Calculated properties

Q: What does r²SCAN give for Ba2Ag3GaSn4 (P-4m2)?
A: The D(E) averaged from about 0.4 eV below to about 0.4 eV above EF is 0.387 states/eV per atom.

Task: estimate the rMS-RPBEl result for neutral interstitial O (O_i) in Ba6HfO8 (Fm-3m) (supercell of 30 atoms).
Answer: theoretical maximum gap around the Fermi energy 3.105 eV and theoretical energy separation between the highest filled and lowest empty states 3.105 eV

Task: estimate the vdW-DF3-opt1 result for W7Ag (010) (Cmmm) (8.9 Å thick).
Answer: D(E) averaged from about 0.2 eV below to about 0.2 eV above EF 0.737 states/eV per atom

Task: estimate the r²SCAN+rVV10 result for substitutional Pt on the Ir site (Pt_Ir) (site 1 of 2) in W2Ir3Co3 (Amm2) (1/12 substitution).
Answer: D(E) averaged from about 0.4 eV below to about 0.4 eV above EF 0.546 states/eV per atom, spin polarization near the Fermi level 9.94 %, total magnetic moment per cell 12.59 μ_B and highest spin moment of any atom 1.450 μ_B

Q: What does WC give for Ca2PdAu (010) (P21/m) (6.7 Å thick)?
A: The work function φ is 2.73 eV.

Task: estimate the rev-vdW-DF2 result for ordered In0.5Ga0.5P (11-20) (P3m1) (8.0 Å thick).
Answer: CBM depth below vacuum 3.95 eV

Task: estimate the HSE06 result for the (110) surface of SrScAgSSe2 (Cmcm) (3.8 Å film).
Answer: valence band maximum below the vacuum level 5.16 eV

Q: What does LDA give for Sc3RuAl2 (P4/mmm)?
A: The D(E) averaged from about 0.4 eV below to about 0.4 eV above EF is 0.420 states/eV per atom.

Q: What does HSE06 give for the (11-20) surface of InAl3As2Sb2 (R3m) (4.3 Å film)?
A: The theoretical Eg (direct) is 2.341 eV.

Q: What does r²SCAN+SOC give for In4Sn5 (010) (C2/m) (9.6 Å thick) (remark: doubtful: it includes the strain energy of another functional's geometry)?
A: The surface energy σ is 0.36 J/m^2.

Q: What does r²SCAN+SOC give for substitutional S on the B site (S_B) (10-fold site) in Mo5B3 (Fmmm) (1/12 substitution)?
A: The energy of substitution is 0.95 eV.

Task: estimate the HSE06+D3(BJ) result for substitutional Br on the Se site (Br_Se) (site 2 of 6) in In5Ga3Se6S2 (P3m1) (16.7% Br doping).
Answer: theoretical energy separation between the highest filled and lowest empty states 0.000 eV

Task: estimate the GGA-PBEsol result for Cd2Ir2Al3Sn (Cm).
Answer: E_form -0.36 eV atom⁻¹

Q: What does r²SCAN give for C substituting for N (next to 3 Hf and 3 Zr) in Hf3Zr5N8 (R-3m) (1 in 16)?
A: The energy of substitution is 1.23 eV.

Q: What does r²SCAN+rVV10 give for substitutional Mn on the Ga site (Mn_Ga) in Ti2GaC MAX phase (1/8 substitution)?
A: The energy of substitution is 1.60 eV.

Q: What does r²SCAN give for neutral In on the Nb site (In_Nb) in Ti2NbIn (P4/mmm) (supercell of 32 atoms)?
A: The D(E) averaged from about 0.4 eV below to about 0.4 eV above EF is 0.936 states/eV per atom.

Q: What does HSE06 give for substitutional Sn on the Ga site (Sn_Ga) in TiIrZnGa (F-43m) (1/8 substitution) (remark: doubtful)?
A: The theoretical maximum gap around the Fermi energy is 0.410 eV, the total magnetic moment per cell is 0.249 μ_B and the highest spin moment of any atom is 0.045 μ_B.

Task: estimate the PET-MAD-S 1.6 (machine-learned potential) result for ScPdCuSn (F-43m) (remark: without LO-TO splitting).
Answer: maximum zone-center phonon frequency (no LO-TO splitting) 209 cm⁻¹

Task: estimate the HSE06 result for Ca5Ag (110) (P4/mmm) (10.6 Å thick) (remark: doubtful).
Answer: D(E) averaged from about 0.2 eV below to about 0.2 eV above EF 0.945 states/eV per atom

Task: estimate the r²SCAN+rVV10 result for a neutral Pd vacancy (V_Pd) (14-fold site) in MgYPd5P2 (P4/mmm) (supercell of 36 atoms).
Answer: D(E) averaged from about 0.4 eV below to about 0.4 eV above EF 0.269 states/eV per atom

Q: What does r²SCAN give for substitutional W on the Si site (W_Si) in sinoite (Si2N2O) (1/24 substitution)?
A: The total magnetic moment per cell is 2 μ_B.

Q: What does r²SCAN+SOC give for a neutral Zr vacancy (8-fold site) in Zr3CoSi3 (C2/m) (42-atom cell, from the pure elements) (remark: doubtful: it includes the strain energy of another functional's geometry)?
A: The E_f is 3.99 eV.

Q: What does HSEsol give for Ti6TaMoCu4 (I4/mmm) (remark: doubtful: the cell and its end members may not have kept one structure)?
A: The Ti3MoCu2–Ti3TaCu2 mixing energy (P4/mmm endmembers as reference) is 47.63 meV/atom.

Q: What does GGA-PBEsol give for BaPd5Ga2 (Immm)?
A: The D(E) averaged from about 0.2 eV below to about 0.2 eV above EF is 0.310 states/eV per atom, the G_VRH is 42.83 GPa, the VRH Young's modulus is 113.6 GPa, the Poisson's ratio (Hill) is 0.327, the longitudinal wave speed cL in a polycrystal is 4.220 km s⁻¹ and the polycrystalline transverse sound velocity is 2.141 km s⁻¹.